Simulation summary

## interstitial H near the interface of HfO2/SiO2 on Si0.75Ge0.25(001) strained to Si, 1.3 Å into the amorphous SiO2 from interface 1, the upper (001) face of Si0.75Ge0.25 against SiO2, bonded to 1 Si at charge +1, bonded to 1 Si at charge -1
TASK results
remark: one site in one model; a metastable level in HSE06; its rebonding leaves an atom further out short of a bond; not converged with the cell's size; the same calculation in HSE06 missed its lab check
defect transition level (+1/0) above E$_{V}$ of Si$_{0.75}$Ge$_{0.25}$: 0.08 eV

## pristine Ge(001)(2×1), band of the Ge-H stretch of GeH bonded to three Ge (one mode per cell) at the reacting site after the step PH3(g) → PH2* + H* (at the two atoms of one dimer (bare Ge and bare Ge)), lateral cell size 2.6 nm²
rev-vdW-DF2 results
remark: not checked against measurements; the product may have lower forms
infrared intensity I$_{⊥}$ (per cell, field perpendicular to the surface plane): 21 km/mol

## S_O near the a-HfO$_{2}$/monolayer WS$_{2}$ interface, a-HfO$_{2}$ side, 3.0 Å from interface 1, site with 3 Hf nearest neighbors
TASK results
remark: one site in one model; one charge is only metastable; includes a wider rearrangement of the stack; the same calculation in HSE06 missed its lab check
energy separation from the monolayer WS$_{2}$ VBM up to the (+1/0) transition level: -0.55 eV

## CH$_{3}$OH* + Cl* → CH$_{3}$O* + HCl* on Mo(321) (7.2 Cl/nm² precoverage), simulation cell of 1.11 nm² in the surface plane
harmonic transition-state theory on rev-vdW-DF2 results
remark: this method missed its lab check on clean surfaces' barriers; the barrier may be too high, as the path starts above the reactants' lowest state
log10 of the forward rate coefficient in s⁻¹ per surface site at 200 °C, for unit coverages of the reactants: 1.7
log10 of the forward rate coefficient in s⁻¹ per surface site at 300 °C, for unit coverages of the reactants: 3.5
log10 of the forward rate coefficient in s⁻¹ per surface site at 400 °C, for unit coverages of the reactants: 4.8
log10(k$_{rev}$/s⁻¹) at 300 °C, per site at unit coverages: 8.2

## α-cristobalite SiO2(101) with 4.9 single silanols per nm², band of the skeletal bend at O bonded to C and Hf (mixed with the skeletal bend at Hf bonded to five O; rock of CH3 bonded to C; 2 modes per cell) at the reacting site after the step O-H* + Hf(OEt)4 → O-Hf(OEt)3* + EtOH, 1.6 nm² cell
r2SCAN+rVV10 results
remark: such values missed their lab check in r2SCAN+rVV10; the product may have lower forms
intensity-weighted ⟨ν̃_harm⟩: 437 cm-1
vibrational wavenumber in the harmonic approximation with hydrogen exchanged for deuterium: 396 cm-1

## beta-Si$_{3}$N$_{4}$ [P6$_{3}$/m], Mg$_\text{Si}$-Hf$_\text{Si}$ associate, charge 0, atom: Hf with 5 N at 1.87 to 2.86 Å, part of the defect
PBEsol ΔSCF on r2SCAN geometries results
remark: such values missed their lab check, which had only other elements; the frozen core may make Hf's shifts 10 to 20% too large
Hf 4f BE shift referenced to the hafnium-on-silicon defect with charge 0: -0.20 eV

## SiH2CH3 adsorbed on Si-terminated Mo3Si(110) precovered with 8.9 Cl per nm², 1.35 nm² cell
RPBE//rev-vdW-DF2 results
remark: the same calculation in rev-vdW-DF2 missed its lab check on clean surfaces; the layer rearranges into a higher form than its reference, and a lower one may exist
energy of formation from CH$_{4}$(g), SiH$_{4}$(g) and H$_{2}$(g): 2.11 eV
adsorption energy difference from the bare surface (positive if weaker): 2.52 eV

## C-type Y$_{2}$O$_{3}$, point defect Fe$_\text{Y}$, lowest-energy configuration for each charge state
HSE results
remark: the supercell may bias an open shell's anisotropy; not checked against measurements
ε(0/-1) − E$_{VBM}$ at ΔV/V = -1.5% (hydrostatic): 3.440 eV
ε(0/-1) − E$_{VBM}$ at ΔV/V = +1.5% (hydrostatic): 3.234 eV
E$_{v}$-referenced 0/-1 charge-state transition energy at -2% biaxial strain in the (001) plane, most favourable orientation: 3.411 eV
E$_{v}$-referenced 0/-1 charge-state transition energy at +2% biaxial strain in the (001) plane, most favourable orientation: 3.107 eV
(0/-1) charge transition level above the VBM at -1% strain under uniaxial stress along [110], most favorable defect orientation: 3.356 eV
(0/-1) charge transition level above the VBM at +1% strain under uniaxial stress along [110], most favorable defect orientation: 3.295 eV

## inward transport of atomic fluorine at the silicon-terminated (112) facet of MoSi$_{2}$ in its tetragonal form, weakest-bound F_ads of 8 per cell (9.7 atoms nm⁻²), starting in the first 2.15 Å below the surface and ending 2.15–4.3 Å below it, both at minimum-energy sites, coadsorbates staying on the surface
r2SCAN+rVV10 + harmonic transition-state theory on rescaled rev-vdW-DF2 geometries and vibrations results
remark: not checked against measurements; a whole plane shifted sideways, so it may depend on the slab's size; a lower route may have been missed
log₁₀(k/s⁻¹) at 200 °C: -1.5
log₁₀(k/s⁻¹) at 300 °C: 1.0
log₁₀(k/s⁻¹) at 400 °C: 2.8

## bilayer of GaSe-type Ga2SSe (Se-Ga-Ga-S from the bottom) on HfS2 with its upper layer shifted 5/12 of the cell's long diagonal from AbC CaaC stacking, sites lettered bottom to top, anions in capitals, strained to a common lattice, AbC AbbA at 1/3
r2SCAN+rVV10 results
remark: not checked against measurements
energy relative to AbC AbbA stacking: 8.60 meV per unit cell
vdW gap d$_{vdW}$ (atomic plane to atomic plane): 3.226 angstrom
Δφ (electrostatic potential in vacuum, above minus below): -165.2 mV

## ZnSnO$_{3}$ with an amorphous structure, one Ne atom, at one cell's bottleneck, in a ring of 2 Sn, 4 Zn and 6 O atoms, centred 1.44 Å from the nearest atom of the undisturbed glass, closest contact Ne to O 2.18 Å
PBE0-D3(BJ) on r2SCAN+rVV10 geometries results
remark: not checked against measurements; a learned potential made the glass; bonds of the glass change; the energy may include a settling of the glass
E$_{TS}$ − E$_{min}$ for diffusion (TS: highest point of the easiest path through the glass, min: lowest-energy site): 2.32 eV

## hexagonal La2O3 [P-3m1], interstitial O, net spin 1 μB at charge -1 and 0 μB at charge -2
DD-r2SCAN results
remark: one charge is never the lowest (negative U); such values missed their lab check
PL FWHM (0 K, electron capture, initial charge -1): 0.51 eV